Calculated properties

We ran hybrid DFT (HSE06) on Th₂N₂Te [#164] and found that its heat of formation is -1.90 eV per atom.